Calculated properties

crystal & symmetry & case & functional & remark & result \\
\hline
Mo_2 on TiN(111):NH, with NH in all sites of the next N layer & - & no chemical reaction with the support & RPBE & the same calculation in r2SCAN+rVV10 missed its lab check; rests on an intact structure that is metastable against reacting with the surface; an idealized termination & energy of the heaped or upright form less the flat-lying form 0.28 eV \\
gas-phase dissociative ionization e⁻ + CH3CO → CMe⁺ + O + 2 e⁻ & - & parent molecule: acetyl radical & r2SCAN-D4//ωB97X-D3(BJ) & not checked against measurements & thermochemical threshold at 0 K 16.57 eV \\
diamond(111), with one H on each top C atom & - & band of the C-H stretch of CH bonded to three C (5 modes per cell) at the reacting site before the step C-H* + MoO2Cl2 → C-MoO2Cl* + HCl, 0.9 nm² cell & r2SCAN+rVV10 & not checked against measurements & per-cell infrared absorption intensity for light polarized normal to the surface 77 km/mol \\
clean Mo(110) surface versus an a-SiO₂ surface with 4.1 OH groups per nm² & - & initial uptake of bis(cyclopentadienyl)dihydridomolybdenum with no inhibitor, p_precursor = 10 Pa & transition-state theory on optB88-vdW//r2SCAN+rVV10 (no better than guessing on published processes) & r2SCAN+rVV10 missed its lab check on sticking probabilities; first steps on ideal surfaces, not a film's selectivity; one patch of a glass that a learned potential made; the limits are for a further step that takes 1 s or no time; the slab has a lower form; this approach missed its lab check on selectivity; uptake on Mo(110) may be too high; uptake on SiO2 may be too high & lower limit of log10 of the uptake-rate ratio Mo(110)/SiO₂ at 150 °C 0.0; lower limit of log10 of the uptake-rate ratio Mo(110)/SiO₂ at 250 °C 1.1; upper limit of log10 of the uptake rate on Mo(110) over that on SiO₂ at 150 °C 2.9; upper limit of log10 of the uptake rate on Mo(110) over that on SiO₂ at 250 °C 3.2 \\
the reaction Ru(MeCp)2(g) + 32/3 H2(g) → Ru(s) + 19/6 C2H4(g) + 17/3 CH4(g) & - & - & r2SCAN+rVV10//rev-vdW-DF2 & this method missed its lab check, putting depositions too far uphill & electronic energy change of the reaction, ΔE -6.16 eV; free energy change of the reaction at 200 °C, 1 bar of each gas -3.88 eV; free energy change of the reaction at 300 °C, 1 bar of each gas -3.72 eV; free energy change of the reaction at 400 °C, 1 bar of each gas -3.52 eV \\
α-cristobalite SiO2(101) with 4.9 single silanols per nm² & - & surface O atom (bonded to Si, and to Hf of the adsorbate; 0.3 Å below the adsorbate-free surface's top heavy atom) beside the adsorbed product of the step O-HfCl3* + NH3 → O-HfCl2(NH2)* + HCl (earlier: HfCl4 binds at O-H and loses Cl as HCl), coverage 0.61 per nm² & r2SCAN on r2SCAN+rVV10 geometries & the product may have lower forms & Bader atomic charge q(O) in the electronic ground state -1.44 e; net Bader charge of the core-ionized oxygen atom, core-hole charge included -0.82 e \\
the aqueous cleavage of the Si-Cl bond of Si(SiH3)3-Cl (a cluster model of silicon after a halogen's etch) by HO2⁻ (keeping its O-O bond) & - & 3 further explicit waters, etchant at 1 mol/L, associative path & ωB97M-V/SMD//B3LYP-D4 & this method missed its lab check; no saddle was found, so a constrained structure stands in for it; in ωB97M-V/SMD it lies below a neighboring minimum, so is no barrier from that side & free energy of the Si–O bond-forming transition state TS1 relative to the isolated reactants at 25 °C 23.1 kJ mol⁻¹ \\
electron-induced loss of a singly charged bromine cation from gas-phase PBr₃ leaving neutral PBr₂ and 2 free electrons & - & - & PBE0-D3(BJ)//ωB97X-D3(BJ) & not checked against measurements & thermochemical threshold at 0 K 14.32 eV \\
amorphous phase of In-Ga-Zn-O with 1:3:6 cation stoichiometry & - & Ga atom (with a share of the trapped electrons; neighbours O at 1.83, 1.86 and 2.04 Å; nearest metal Ga at 2.41 Å; 1.7 Å from the defect) at an O vacancy holding one H (charge -1; as H on metal; the missing O was bonded to 1 In, 2 Ga and 1 Zn; nearest metals Ga at 1.7 Å, Ga at 1.7 Å, Zn at 1.9 Å, In at 2.6 Å and Ga at 3.2 Å) & r2SCAN & not checked against measurements; a learned potential made the glass; metals trap two of the electrons, and in HSE06 such forms are almost never as stable as charge +1; without the cell's charged background, about 0.2 eV higher per unit of positive charge; with the core hole its sign may differ & initial-state chemical shift of the Ga 1s binding energy from its mean in the defect-free film -0.15 eV; defect-induced initial-state shift in the Ga 1s binding energy of the same atom -0.27 eV \\
Ge(111) with a monolayer of Cl (one on each outermost Ge atom) & - & etch step (*Ge)3GeCl + NH3(g) → (*Ge)3Ge(NH2) + HCl(g) (NH3 replacing Cl), periodic slab with a lateral area of 1.25 nm² & transition-state theory on rev-vdW-DF2//r2SCAN+rVV10 & r2SCAN+rVV10 missed its lab check on barriers; other bonds change too & decadic logarithm of the barrier-crossing frequency per vacant site in s⁻¹ from the gas at 1 Torr and 25 °C -6.4; decadic logarithm of the barrier-crossing frequency per vacant site in s⁻¹ from the gas at 1 Torr and 250 °C -3.0; decadic logarithm of the barrier-crossing frequency per vacant site in s⁻¹ from the gas at 1 Torr and 600 °C -1.0; log10(k/s⁻¹) for barrier crossing from the adsorbed state at 25 °C 0.5 \\
AlN(0001)-(2×2)-Al_ad, clean surface & - & reaction GeH4(g) → GeH3* + H* (dissociative adsorption; GeH3 goes to the Al rest atom and H to the Al adatom) at an adatom and the nearest rest atom (bare Al and bare Al), 1.00 nm² slab cell & transition-state theory on rev-vdW-DF2//r2SCAN+rVV10 & r2SCAN+rVV10 missed its lab check on barriers; one fragment hasn't reached its own site & log10 of the number of barrier crossings per second per free site from the gas at 1 Torr, 1100 °C 3.9; log10 of the number of barrier crossings per second per free site from the gas at 1 Torr, 1350 °C 3.8; log10 of the number of barrier crossings per second per free site from the gas at 1 Torr, 1600 °C 3.8; log10(k/s⁻¹) from the adsorbed state at 1100 °C 11.6; log10(k/s⁻¹) from the adsorbed state at 1350 °C 11.7 \\
Si at the Σ11 (113)[1-10] symmetric tilt grain boundary in fcc Ir & - & one solute atom per 0.86 nm² & PBEsol & only its sign in r2SCAN was checked against measurements & solute-induced change in the work of separation per solute atom in the Rice-Wang model, lowest-energy site on either fracture surface (negative = embrittling) -1.33 eV \\
[Cu(H₃SiO₄)(OH)(H₂O)₃] (solvent: water) & - & square pyramidal, doublet, ligand bound by 1 O, protonated at O ×3; ligand, in any protonation state: silicate & B3LYP-D4/C-PCM with no outer waters & - & distance from the most positive H to its bonded O atom 0.972 Å; zero-point energy correction 353.0 kJ mol⁻¹; CN of Cu 5 \\
HZO (HfZrO₄) & Pc, #7 & S_O, alloy with ordered site occupancies, energetically preferred defect structure taken separately for each charge & HSE06 & not checked against measurements & relaxation volume of the defect with charge 0 9.3 Å³; biaxial strain coefficient of the formation energy, (001) plane, tensile strain positive, charge state q = 0 -223 meV/%; ∂E_form/∂ε for [100] uniaxial loading with free lateral relaxation, tensile strain positive, charge 0 -72 meV/% \\
polar orthorhombic (Pca21) HfO2 with Gd on 6.25% of the cation sites and compensating vacancies on 1.56% of the O sites & - & (001) film at +2% biaxial strain, one quasi-random Hf30Gd2O63 cell, single domain, axis 1 the long one and 3 along the polarization as counted from fluorite & r2SCAN & not checked against measurements & elastic modulus C44 83 GPa; elastic modulus C55 51 GPa; elastic modulus C66 94 GPa \\
isolated Mo adatom on Mo(110) with 0.25 ML of Pt substituted into the surface layer & - & - & transition-state theory on PBEsol with r2SCAN+rVV10's prefactor & not checked against measurements; the added element's arrangement is assumed & hop frequency per pathway in the easiest direction at 25 °C 5.3e-06 s⁻¹; hop frequency per pathway in the easiest direction at 100 °C 0.019 s⁻¹; hop frequency per pathway in the easiest direction at 250 °C 210 s⁻¹; hop frequency per pathway in the easiest direction at 400 °C 37000 s⁻¹ \\
bare Cu(111) slab & - & reaction Hf(NMe2)4 → C8H23HfN4* + H* (by C-H scission; Hf(NMe2)4 = tetrakis(dimethylamido)hafnium) at a full inhibitor layer of thiophene (bound by thiophene → C4H3S* + ½ H2; 4.7 per nm²), less one molecule per cell,, lateral cell area: 1.48 nm² & r2SCAN+rVV10 & - & d(C–H) of the reacting pair at the TS 1.88 Å; d(H–Cu) of the reacting pair at the TS 1.66 Å; d(C–Cu) of the reacting pair at the TS 2.85 Å \\
hydrogen-free a-SiOC containing 9 at.% carbon (Si₄₂C₁₀O₆₄ cell) & - & one HCl molecule, at the minimum-energy site of one simulation cell, centre 3.16 Å from the closest atom of the guest-free glass, closest contact H···O = 1.96 Å & rev-vdW-DF2 on r2SCAN+rVV10 geometries & not checked against measurements; the glass is a bond-switching model; for the intact gas, which may also react with the glass & insertion energy (from the gas phase, negative when bound) -0.41 eV \\
wurtzite Al0.67Sc0.33N with Ga on 16.7% of the cation sites & - & (0001) film at -1% biaxial strain, one quasi-random Al24Sc16Ga8N48 cell, uniform polarization reversal through the layered hexagonal structure & LDA & not checked against measurements & polarization switching barrier 295.3 meV per formula unit; energy of the switched state referenced to the as-built state, dopants staying on the same sites 1.7 meV per formula unit \\
the aqueous oxidation of the Ge-Si bond of GeH-Si at a corner of a ten-atom cage cut from silicon and capped with H, as on a (111) face, with Si elsewhere (a cluster model of SiGe) by peracetic acid & - & 3 further explicit waters, etchant at 1 mol/L, multistep oxidation & ωB97M-V/SMD//B3LYP-D4 & this method missed its lab check; ωB97M-V's barriers for Ge and SiGe are far above those from measured etch rates & Gibbs energy of activation at 25 °C taken as the largest increase from the reactants or any preceding minimum 115.3 kJ mol⁻¹; decadic logarithm of the Eyring–Polanyi rate per bond in s⁻¹ at 25 °C with etchant at 1 mol dm⁻³ -7.4; log_10 of the per-bond second-order Eyring rate constant (M⁻¹ s⁻¹) at 25 °C in the dilute limit -7.4 \\
amorphous phase of In-Ga-Zn-O with 1:1:4 cation stoichiometry & - & O atom (bonded to 1 In, 1 Ga and 1 Zn; 3.83 Å from the defect) at interstitial H (charge +1; as a hydroxyl; nearest metals Ga at 2.4 Å, Zn at 2.6 Å, In at 2.6 Å, Ga at 3.1 Å and Ga at 3.5 Å) & r2SCAN & not checked against measurements; a learned potential made the glass; without the cell's charged background, about 0.2 eV higher per unit of positive charge; with the core hole its sign may differ & initial-state chemical shift of the O 1s binding energy from its mean in the defect-free film -0.09 eV; defect-induced initial-state shift in the O 1s binding energy of the same atom 0.08 eV \\
a-Si₃N₄ with 4.3 NH₂/nm² and 4.3 NH/nm² & - & reaction WF6 → WF5* + F* at a full inhibitor layer of acetylacetone (enol) (bound by Hacac + NH2* → C5H7O2* + NH3; 3.4 per nm²), lateral cell area: 1.16 nm² & HSE06-D3(BJ)//r2SCAN+rVV10 & not checked against measurements; from a constrained structure, not a true saddle; its edge-sharing tetrahedra may be unusually reactive; one patch of a glass that a learned potential made; the slab has a lower form & energy of the transition state with respect to the separated reactants 1.35 eV; activation energy E_a referenced to the adsorbed state 1.69 eV; ΔE_TS = E_TS(with inhibitor) − E_TS(without inhibitor), best site on each surface 1.84 eV \\
lutetium germanide (LuGe₂) & Cmcm, #63 & (001) surface orientation, in-plane transport direction orthogonal to [100], no grain boundaries, purely diffuse surface scattering & r2SCAN + a Boltzmann size-effect model & not checked against measurements; its bulk resistivity comes from a calculation that missed its lab check & resistivity of a 5 nm wide square wire at 295 K 99.1 μΩ cm; resistivity of a 10 nm wide square wire at 295 K 71.4 μΩ cm; resistivity of a 20 nm wide square wire at 295 K 58.0 μΩ cm \\
free-standing rutile (P42/mnm) TiO₂(101) slab with 2 cation layers & - & uncovered surfaces & r2SCAN+rVV10 & not checked against measurements & specific surface energy (mean of both faces) 1.31 J/m²; unsigned vacuum potential jump ΔV_vac between opposite faces 0.00 eV \\
hydroxylated (0001) surface of α-Al₂O₃ with a bridging OH coverage of 15.3 per nm² & - & ordered monolayer of the silanetriol C12H25F3O3Si (O-H* + R-Si(OH)3 → O-Si(OH)2R* + H2O, R = 12,12,12-trifluorododecyl), packing density 3.41 molecules/nm², 2 per supercell & rev-vdW-DF2 & this kind of calculation missed its lab check; such changes were mostly too negative; the silanes aren't cross-linked & ΔΦ (vacuum level shift, no band bending) 2.68 eV \\
adsorbate-free β-Ga₂O₃(010) & - & surface Ga atom (bonded to 3 O, and to O of the adsorbate; 0.2 Å below the adsorbate-free surface's top heavy atom) beside reacted acetylacetone (enol) (split into C5H7O2 (on Ga) and H (on O)), at a coverage of 0.73/nm² & r2SCAN ΔSCF on r2SCAN+rVV10 geometries & its lab check passed, but had no case like this; the surface is metastable, as it has a lower form; other products may be lower & Ga 2p3/2 binding energy shift relative to the substrate peak -0.13 eV; ΔBE_initial(Ga 2p3/2) vs. substrate peak -0.13 eV; final-state component of the Ga 2p3/2 CLS (referenced to the substrate line) 0.00 eV \\
free-standing (010) slab of polar orthorhombic (Pca21) ZrO₂ with 6 cation layers & - & without surface passivation, polar axis along [001] & r2SCAN+rVV10 & the same calculation in HSE06 missed its lab check; the k-mesh can miss a band edge & ionisation potential from the bulk valence band maximum averaged over the two faces 7.66 eV \\
amorphous phase of In-Ga-Zn-O with 1:3:2 cation stoichiometry & - & O atom (bonded to 1 In, 1 Ga and 1 Zn; to 1 In, 2 Ga and 1 Zn without the defect; 3.12 Å from the defect) at an O vacancy (charge 0; the missing O was bonded to 3 In and 1 Ga; nearest metals Ga at 1.7 Å, In at 2.2 Å, In at 2.5 Å, In at 2.6 Å and Zn at 3.1 Å) & r2SCAN & such values missed their lab check; a learned potential made the glass & ¹⁷O quadrupole coupling C_Q (eQV_zz/h) 5.62 MHz; EFG asymmetry parameter η 0.40 \\
cubic gallium arsenide & - & Va_As, charge +2, spin 1/2, about C3v symmetry, nucleus: Ga with 4 As at 2.45 to 2.49 Å, 3.84 Å from the atom with the most spin, mean of 6 alike & DD-PBE0 on HSE06 geometries & this charge is never the stable one & Voronoi spin population of the atom 0.007 electrons \\
OH-terminated wz-CoO(0001), 5.7 bridge-bonded OH per nm², a model for cobalt's native oxide & - & reaction C6H6N* + H* → aniline at a full inhibitor layer of aniline (bound by aniline + OH* → C6H6N* + H2O; 3.6 per nm²), lateral cell area: 1.40 nm² & transition-state theory on rev-vdW-DF2//r2SCAN+rVV10 & r2SCAN+rVV10 missed its lab check on layers' densities and losses; a lower path may exist; this method nearly closes the oxide's gap & Arrhenius E_a of the forward reaction at 250 °C 0.65 eV; 250 °C rate constant in the forward direction, as log10(k/s⁻¹) 6.4; log10(k_rev/s⁻¹) at 250 °C 10.3 \\
MgO & Fm-3m & P on Mg's site, charge +1, no free-carrier scattering & PBEsol (partly with r2SCAN force constants) + T-matrix and Boltzmann transport & the same calculation in r2SCAN missed its lab check on dopants that give free carriers; the defect's scattering is probably a little low & phononic thermal conductivity at 300 K with 1 × 10¹⁷ defects per cubic centimeter 54.2 W/(m K); lattice thermal conductivity at 300 K for a defect concentration of 1 × 10¹⁸ cm⁻³ 54.0 W/(m K); 300 K lattice thermal conductivity at a defect density of 1E19 cm-3 52.2 W/(m K); lattice contribution to the thermal conductivity at 300 K with 1 × 10²⁰ defects per cm³ 41.0 W/(m K); lattice thermal conductivity (LTC) with 1 × 10^21 defects/cm^3 at T = 300 K 21.9 W/(m K) \\
wurtzite CdS & P63mc & Fe on Cd's site, with the pure elements as reservoirs & HSE06 & a hybrid suits this metal reservoir poorly; not checked against measurements & defect formation enthalpy with the Fermi energy at midgap -0.13 eV; favored charge state for the Fermi level at the gap center 0.00 e; formation energy in the +1 charge state with the Fermi level at the valence band maximum -0.87 eV; formation energy in the 0 charge state with the Fermi level at the valence band maximum -0.13 eV \\